crystal; symmetry; case; theory; remark; result
(0001)-oriented beta-Si3N4 with surface concentrations of 6.0 NH2/nm2 and 6.0 NH/nm2; -; reaction N-H* + Al2Me6 → N-Al2Me5* + CH4 (first ligand exchange), lateral cell size 1.50 nm²; HSE06-D3(BJ)//r2SCAN+rVV10; "not checked against measurements; a bond of the adsorbed molecule has already changed"; adsorption energy before reaction (negative if bound) -1.29 eV
a parallel bilayer of WSi2N4 sliding from AbBcBbA BcCaCcB to AbBcBbA CaAbAaC stacking; -; at -4% biaxial strain, sites lettered from the bottom, anions in capitals; r2SCAN+rVV10; not checked against measurements; "peak interlayer shear stress 440 MPa; 2D elastic constant C11 of one layer 757.1 N/m; 2D elastic constant C12 of one layer 254.4 N/m"
InAl3P4; P-43m; interstitial N, an ordered alloy; G0W0@r2SCAN + r2SCAN relaxation energies; "a lower state may be missing; a charge may not be stable; the host's gap may be too narrow; not converged with the cell's size; not checked against measurements"; transition level above valence band (+2/+1) 0.09 eV
the second intermediate in the aqueous cleavage of the Si-Si bond of SiH2(OH)-Si(SiH3)2GeH3 (a cluster model of SiGe) by HF2⁻; -; "3 further explicit waters, etchant at 1 mol/L, associative path; at this point: with the bond broken and a new group on the center"; ωB97M-V/SMD//B3LYP-D4; -; "intrinsic atomic orbital charge on the central Si 1.44 e; intrinsic atomic orbital charge on the leaving Si -0.50 e; Si-F Wiberg bond order (new bond) 0.60"
amorphous In-Ga-Zn oxide (In:Ga:Zn = 1:4:1); -; "Ga atom (bonded to 4 O; 3.52 Å from the defect) at an O vacancy (charge +2; the missing O was bonded to 1 Ga and 2 Zn; nearest metals Ga at 2.2 Å, Zn at 2.4 Å, Zn at 2.6 Å, Ga at 3.2 Å and Ga at 3.5 Å)"; HSE06 on r2SCAN geometries; "such values missed their lab check; a learned potential made the glass; includes a lasting rearrangement of the glass"; quadrupole coupling C_Q of ⁷¹Ga -19.6 MHz
C-doped BAs (F-43m, 5.7×10²⁰ cm⁻³, 1.56% of As sites substituted); -; periodically doped with neutral impurities, r2SCAN cell parameters from before doping; r2SCAN meta-GGA; not checked against measurements; "mean linear lattice strain if the cell were freed -0.316 %; linear lattice strain per dopant density -5.54 Å³; computed change in the band gap from the dopants' lattice strain alone -0.010 eV"
H/Si(110) (H-capped everywhere but the reacting site); -; band of the scissor of PH2 bonded to Ge (one mode per cell) at the reacting site after the step PH3(g) → PH2* + H* (at two bonded surface atoms (bare Ge and bare Ge)), A_cell = 1.3 nm²; rev-vdW-DF2; "not checked against measurements; the product may have lower forms"; infrared intensity (per cell, field normal to the surface) 0.1 km/mol
Ga-Zn-O in the amorphous phase (Ga:Zn at. ratio 1:2); -; "O atom (of a hydroxyl; neighbours Zn at 1.94 Å (which has 4 O), Zn at 2.11 Å (4 O); H at 0.974 Å; 0.97 Å from the defect) at interstitial H (charge -1; as a hydroxyl; nearest metals Zn at 2.4 Å, Ga at 2.6 Å, Zn at 2.6 Å, Ga at 2.6 Å and Zn at 3.0 Å)"; LAK on r2SCAN geometries; "such values missed their lab check; a learned potential made the glass; metals trap two of the electrons, and in HSE06 such forms are almost never as stable as charge +1; the sign means little, as η is near 1"; "quadrupole coupling C_Q of ¹⁷O -5.43 MHz; field-gradient asymmetry η 0.99"
one Si atom on free-standing monolayer h-BN with a 21.8° tilt boundary of pentagons and heptagons, with B-B bonds; -; the relaxed defect's two sides differ, and one is called the upper; transition-state theory on r2SCAN+rVV10; "not checked against measurements; bonds of the sheet break open; the atom probably desorbs more easily than it passes; rough, by a factor of ten or more; no tunnelling"; "log10 of the rate of crossing the barrier through the sheet in s⁻¹ (from where it lands from above, 25 °C) -24.6; log10 of the prefactor for crossing the barrier through the sheet in s⁻¹ (from where it lands from above, 25 °C) 11.9; log10 of the rate of crossing the barrier through the sheet in s⁻¹ (from where it lands from above, 400 °C) -4.1; log10 of the prefactor for crossing the barrier through the sheet in s⁻¹ (from where it lands from above, 400 °C) 12.1"
In-Zn-O in the amorphous phase (In:Zn at. ratio 2:1); -; "In atom (bonded to 6 O; 3.62 Å from the defect) at interstitial H (charge -1; as H on metal; nearest metals In at 1.8 Å, In at 2.0 Å, Zn at 2.9 Å, Zn at 3.1 Å and In at 3.4 Å)"; HSE06 on r2SCAN geometries; "such values missed their lab check, which had only other elements; a learned potential made the glass; usually not the lowest form at this charge"; quadrupole coupling C_Q of ¹¹⁵In -202 MHz
amorphous In-Ga-Zn oxide (In:Ga:Zn = 1:3:6); -; "Ga atom (bonded to 4 O; 3.99 Å from the defect) at interstitial H (charge -1; as H on metal; nearest metals Zn at 1.7 Å, Ga at 1.9 Å, Ga at 2.8 Å, In at 2.8 Å and Zn at 2.9 Å)"; r2SCAN meta-GGA; "such values missed their lab check; a learned potential made the glass; usually not the lowest form at this charge"; "quadrupole coupling C_Q of ⁷¹Ga 9.6 MHz; field-gradient asymmetry η 0.59"
cubic In2O3; -; Al–Al complex (Al_In–Al_In), charge +1, spin 1/2, on the In site with 6 O at a mean 2.18 Å and the In site with 6 O at a mean 2.19 Å, about C1 symmetry, nucleus: In with 6 O at 2.17 to 2.22 Å, 3.88 Å from the atom with the most spin; HSE06 hybrid DFT; the isotropic part lacks core polarization; "isotropic ¹¹⁵In hyperfine coupling a -49.1 MHz; axial ¹¹⁵In hyperfine coupling b (A∥ = a + 2b) 1.93 MHz"
Si in place of Ni at the NiAl(110)/AlN(000-1) (wurtzite, N-terminated) coincidence interface; -; substitution at the most open Ni site, coverage one solute per 0.93 nm², 8 and 11 surface cells matched, relative rotation 12.4°, AlN strained 3.7% and -2.7%; r2SCAN meta-GGA; "not checked against measurements; an idealized interface, with no sites tried inside the AlN"; segregation energy from a substitutional site in bulk NiAl (negative if bound) -1.63 eV
Cl loss from WO2Cl2* to give WO2Cl* and Cl* on the Si-terminated (112) facet of tetragonal-phase WSi2 already carrying 12.9 O adatoms per nm²; -; lateral cell area: 1.24 nm²; harmonic transition-state theory on optB88-vdW//rev-vdW-DF2; "the same calculation in rev-vdW-DF2 missed its lab check on clean surfaces' barriers; the surface itself rearranges; may include a further rebuilding of the surface; any barrier to entering the layer is left out"; log10 of the reaction probability per collision from the gas (300 °C, if the layer doesn't block it) -3.2
amorphous InGaZnO4 with no terminating surface groups; -; reaction WF6 → WF5* + F* (dissociative adsorption), lateral cell size 1.16 nm²; r2SCAN+rVV10; "one patch of a glass that a learned potential made; other bonds change too; so low a frequency is only rough"; lower bound on the transition state's imaginary frequency 29 cm-1
V_As near the interface of coherently strained In0.5Ga0.5As on InP(001); -; 3.7 Å from interface 1 on the In0.5Ga0.5As side, at a site with 2 Ga and 2 In nearest neighbours; TASK; "one site in one model; a metastable level in HSE06; not converged with the cell's size; the same calculation in HSE06 missed its lab check"; transition level above valence band of In0.5Ga0.5As (0/-1) 0.66 eV